Task: estimate the HSE06+D3 result for CuC₂N₃ in Cmcm (-1% biaxial strain in the (010) plane).
Answer: computed smallest direct gap 4.112 eV, strain energy 0.467 meV atom⁻¹ and ⟨σ∥⟩ (tension positive) -0.457 GPa

Q: What does HSE06 give for A15 Cr₃Pt (at 4.5 GPa) (remark: doubtful: the run may have ended in a false, metastable or unconverged electronic or spin state)?
A: The lowest zone-center optical phonon frequency (negative if imaginary) is -374.2 cm⁻¹.